Computed values

Within r2SCAN meta-GGA, Mg5NiAg6 in Immm is found to have a ħω_p (intraband, unscreened) of 6.42 eV, a smallest principal value of unscreened ħω_p of 6.07 eV, a first (lowest) plasmon energy of 8.31 eV, a plasmonic quality factor −ε1/ε2 at 633 nm of 1.5, a solar absorptance of an opaque sample of 21 % and a light transmittance τv of a 10 nm layer of 30 %. Within r2SCAN meta-GGA, BaPdAuIn2 in P4/nmm is found to have a ħω_p (intraband, unscreened) of 4.39 eV, a smallest principal value of unscreened ħω_p of 3.17 eV, a first (lowest) plasmon energy of 9.98 eV, a plasmonic quality factor −ε1/ε2 at 633 nm of 0.92, a solar absorptance of an opaque sample of 34 % and a light transmittance τv of a 10 nm layer of 38 %. ScCuAuZn in F-43m was studied in r2SCAN meta-GGA, where its ħω_p (intraband, unscreened) equals 5.85 eV, its first (lowest) plasmon energy equals 13.07 eV, its plasmonic quality factor −ε1/ε2 at 633 nm equals 1.5, its solar absorptance of an opaque sample equals 33 %, its light transmittance τv of a 10 nm layer equals 52 % and its average interband ε₂ between 800 and 2500 nm equals 35. RhIrGa2 in Fm-3m was studied in r2SCAN meta-GGA, where its ħω_p (intraband, unscreened) equals 5.20 eV, its first (lowest) plasmon energy equals 19.84 eV, its solar absorptance of an opaque sample equals 46 %, its light transmittance τv of a 10 nm layer equals 27 % and its average interband ε₂ between 800 and 2500 nm equals 21. TmRh3C in Pm-3m was studied in r2SCAN meta-GGA, where its ħω_p (intraband, unscreened) equals 1.79 eV, its first (lowest) plasmon energy equals 12.06 eV, its solar absorptance of an opaque sample equals 47 %, its light transmittance τv of a 10 nm layer equals 16 % and its average interband ε₂ between 800 and 2500 nm equals 26. ScHf3N2 in P-3m1 was studied in r2SCAN meta-GGA, where its ħω_p (intraband, unscreened) equals 3.41 eV, its smallest principal value of unscreened ħω_p equals 3.19 eV, its first (lowest) plasmon energy equals 16.26 eV, its solar absorptance of an opaque sample equals 53 %, its light transmittance τv of a 10 nm layer equals 35 % and its spectral width of the hyperbolic regime equals 0.00 eV. Ta8W2Ru in C2/m was studied in r2SCAN meta-GGA, where its ħω_p (intraband, unscreened) equals 5.11 eV, its smallest principal value of unscreened ħω_p equals 4.81 eV, its first (lowest) plasmon energy equals 23.38 eV, its plasmonic quality factor −ε1/ε2 at 633 nm equals 0.08, its solar absorptance of an opaque sample equals 36 % and its light transmittance τv of a 10 nm layer equals 17 %. Ca3YSn12 in P4/mmm was studied in r2SCAN meta-GGA, where its ħω_p (intraband, unscreened) equals 5.09 eV, its first (lowest) plasmon energy equals 13.42 eV, its plasmonic quality factor −ε1/ε2 at 633 nm equals 1.4, its solar absorptance of an opaque sample equals 19 %, its light transmittance τv of a 10 nm layer equals 18 % and its spectral width of the hyperbolic regime equals 0.00 eV.